WMoSe4 [Pmma] was studied in PBE+D3(BJ), where its heat of formation equals -0.62 eV atom⁻¹.